Computed values

Q: What does LDA give for La-substituted Pbca Hf0.5Zr0.5O2 (antipolar orthorhombic), La/(all cations) = 6.25%, compensating O vacancy site fraction = 1.56% (lattice-matched to the polar phase's (111) plane under +3% biaxial strain, own minimum-energy orientation, cation disorder from a single Hf15Zr15La2O63 SQS) (remark: not checked against measurements)?
A: The smallest pseudocubic lattice constant is 5.093 Å, the middle pseudocubic lattice parameter is 5.096 Å and the largest of the three pseudocubic cell lengths is 5.267 Å.

Q: What does ωB97M-V/SMD//B3LYP-D4 give for the aqueous cleavage of the Si-N bond of Si(NH2)2(OH)-N(SiH3)2 (a cluster model of silicon nitride) by water (helped by H3PO4) (3 further explicit waters, etchant at 1 mol/L, associative path) (remark: this method missed its lab check)?
A: The relative Gibbs energy of the pre-reactive complex (25 °C, separated reactants as zero) is 4.5 kJ mol⁻¹, the activation free energy from the separated reactants to the first transition state (Si–O bond formation) at 25 °C is 4.5 kJ mol⁻¹, the G(first intermediate, adduct) − G(separated reactants) at 25 °C is -27.2 kJ mol⁻¹, the G(TS2) − G(separated reactants) for H transfer at 25 °C is -5.0 kJ mol⁻¹, the Gibbs free energy of the second intermediate (adduct) relative to the separated reactants at 25 °C is -51.3 kJ mol⁻¹ and the free energy of the Si–O bond-forming transition state TS3 relative to the isolated reactants at 25 °C is -33.7 kJ mol⁻¹.

Q: What does PBEsol on r2SCAN+rVV10 geometries give for an antipolar Pbca HfO2 (211) slab in vacuum (5 cation layers) (indexed with a = 10.0 Å, b = 5.2 Å, c = 5.0 Å, clean slab biaxially strained by +1.5%) (remark: not checked against measurements)?
A: The surface energy σ (mean of both faces, relative to the equally strained crystal) is 1.37 J/m^2, the excess energy over the strain-free bulk monoclinic polymorph (P21/c) is 452.9 meV per cation, the energy of the corresponding bulk at the same strain with respect to unstrained monoclinic (P21/c) bulk is 60.1 meV per cation and the size of the vacuum-level shift from one face to the other is 0.00 eV.

Task: estimate the r2SCAN+rVV10//PBE0-D3(BJ) result for the gas-phase reaction Nb2Br10 → 2 NbBr5 (remark: not checked against measurements).
Answer: ΔH_diss(298 K) 50.0 kJ mol⁻¹